Calculated properties

F solute atom in the Σ7 (321)/[-111] symmetric tilt GB in face-centred cubic Ir, 1 solute atom per 0.83 nm²
functional: RPBE
remark: the same calculation in r2SCAN missed its lab check
lowest segregation energy, referenced to a substitutional site in bulk Ir (negative values favour segregation): -1.54 eV

ThCr2Si2-type Ir2Si2Y
functional: HSE06
remark: not checked against measurements
(ρ₀λ)_a, constant mean free path: 22.4 ×10⁻¹⁶ Ω m²
ρ₀λ product along c (constant mean free path approximation): 12.8 ×10⁻¹⁶ Ω m²
direction-averaged ρ₀λ product (constant mean free path approximation): 18.0 ×10⁻¹⁶ Ω m²

AlO* → Al* + O* on Mo(111)
functional: harmonic transition-state theory on optB88-vdW//rev-vdW-DF2
remark: the same calculation in rev-vdW-DF2 missed its lab check on barriers; the barrier may be too low, as DFT didn't follow the whole path
log10 k_fwd (s⁻¹) at 200 °C: 5.2
log10 k_fwd (s⁻¹) at 300 °C: 6.6
log10 k_fwd (s⁻¹) at 400 °C: 7.5
log₁₀(k_−1/s⁻¹), reverse step, per site with θ = 1 for each reacting adsorbate, T = 300 °C: 7.3

five-coordinate site of α-AlF3(01-12), ligand transfer F* + Al(CH3)3 → CH3* + AlF(CH3)2, which hands CH3 to a top Al atom (originally bonded to 5 F), surface unit cell of 1.92 nm²
functional: ωB97M-V//r2SCAN+rVV10
remark: r2SCAN+rVV10 missed its lab check on barriers; a lower path may exist; no saddle was found
activation energy from the adsorbed state: 2.53 eV

dissociation step O2(a) → 2 O(a) over Rh(111) with an adlayer of 6.0 CO per nm², 1.01 nm² surface supercell
functional: harmonic transition-state theory on r2SCAN+rVV10//rev-vdW-DF2
remark: the same calculation in rev-vdW-DF2 missed its lab check on clean surfaces' barriers; any barrier to entering the layer is left out; the slab's lower magnetic state isn't used
log10 of the unblocked reaction probability per gas-surface encounter at 300 °C (no blocking by the layer): 0.0

interstitial H near the Al2O3/GaN(0001) interface, a-Al2O3 on Ga-face GaN(0001), interface 1, 0.6 Å into the a-Al2O3, 1 O neighbours for q = +1, 1 Al for q = -1
functional: HSE06
remark: one site in one model; its depth differs with its charge
M_tot (spin) for charge state -1: 0.00 μB
nearest-neighbor distance of the H atom, to Al, charge state -1: 1.615 angstrom
net atomic charge on the H atom from IAO population analysis, charge state -1: -0.25 e

reaction SnF3Cl(g) + e⁻ → SnF3⁺(g) + Cl⁻(g) + e⁻
functional: B2GP-PLYP-D3(BJ)//ωB97X-D3(BJ)
remark: not checked against measurements
reaction threshold energy from thermochemistry at 0 K: 10.16 eV

Co(CH2CHCH) adsorbed on Co(0001)
functional: RPBE//rev-vdW-DF2
remark: the same calculation in rev-vdW-DF2 missed its lab check
reaction energy of formation from solid cobalt, gaseous CH4 and gaseous H2: 4.85 eV

gas-phase reaction Hf(N(CH3)2)3Cp + HOSiH2OSiH2OH → Hf(OSiH2OSiH2OH)(N(CH3)2)3 + CpH, path: proton relay through the neighboring OH; second reactant: a molecular model of a pair of neighbouring silanols; surface modeled: silica
functional: r2SCAN-D4//ωB97X-D3(BJ)
remark: not checked against measurements; the direct proton transfer may be lower
ΔH‡ (298 K, singlet path, vs. separated reactants): 52.1 kJ mol⁻¹

solid Al2(tBu)2(NEtMe)2Cl2, molecular crystal, space group P-421c, 4 formula units per primitive cell
functional: rev-vdW-DF2
crystal density: 1.162 g cm⁻³
lattice constant a: 11.899 Å
lattice constant c: 14.348 Å

non-crystalline In–Ga–Zn oxide with [In]:[Ga]:[Zn] = 2:1:2, O atom (neighbours Ga at 1.86 Å (which has 4 O), Ga at 1.86 Å (3 O), In at 2.18 Å (6 O); 5.42 Å from the defect) at an O vacancy holding one H (charge 0; as H on metal; the missing O was bonded to 2 In and 2 Zn; nearest metals Zn at 1.9 Å, In at 2.1 Å, In at 2.3 Å, Zn at 2.4 Å and Ga at 2.7 Å)
functional: LAK on r2SCAN geometries
remark: a learned potential made the glass; it may ionize in a larger cell; this form is never the stable one in HSE06
s-like net spin within the atom's PAW radius: 0.007 electrons
p spin population ρp inside the atom's PAW sphere: 0.061 electrons

monoclinic HfO2, C_i, charge +2, C1 symmetry, atom: the defect's C, with 2 O and 2 Hf as neighbours
functional: r2SCAN
Einstein frequency along the stiffest axis (all other atoms fixed): 1068 cm^-1
Einstein-oscillator wavenumber ν̃_E for one atom vibrating along its second-stiffest axis in an otherwise rigid lattice: 973 cm^-1
single-atom vibrational frequency in the softest direction with all other atoms frozen: 568 cm^-1

rutile TiO2 with 1 Te for Ti in 16 formula units, stress-free, space group Cm, the ideal rutile cell's axes a ≤ b
functional: PBEsol
remark: not checked against measurements
a-axis length: 4.614 angstrom
b: 4.614 angstrom
length of lattice vector c: 2.970 angstrom
V/Z: 31.61 Å³
max. cell-angle deviation from 90°: 0.1 deg

aqueous [Ir(OH)5(H2O)]⁻ ion, S = 1/2 state in an octahedral environment
functional: ωB97M-V/SMD//B3LYP-D4 with 12 explicit outer waters
average total IAO charge on the outer-sphere water molecules: -0.39 e

pair of neutral Ge and W atoms in vacuum, lowest state found, head-on (180° c.m. scattering), c.m. energies
functional: scalar-relativistic PBE0
remark: not checked against measurements; lacks spin-orbit coupling, which matters here
closest-approach distance at 1 eV: 1.856 angstrom
closest-approach distance at 3 eV: 1.768 angstrom
closest-approach distance at 10 eV: 1.602 angstrom
closest-approach distance at 30 eV: 1.391 angstrom
closest-approach distance at 100 eV: 1.126 angstrom

fluorinated α-phase Al2O3(0001) with 10.2 F per square nanometre, reaction Al* + 3 F* + 3 SiBr4(g) → Al vacancy + AlBr3(g) + 3 SiFBr3(g) at a top Al atom (originally bonded to 3 F and 3 O), after surface restructuring, in a cell of 1.37 nm²
functional: rev-vdW-DF2//r2SCAN+rVV10
remark: r2SCAN+rVV10 missed its lab check on which materials etch; the starting site has a lower form; the surface has many rebuilt forms, and lower ones may exist
overall reaction energy per removed atom: 3.32 eV